Formula; Space group; Theory; Remark; E_mix (ref. MgMo2Rh3 and MgMo2Ni3, both P4/mmm) [meV per atom]
tetragonal Mg-Mo-Ni-Rh compound MgMo2Ni2Rh; I4mm, no. 107; DFT-r2SCAN; doubtful; 5.278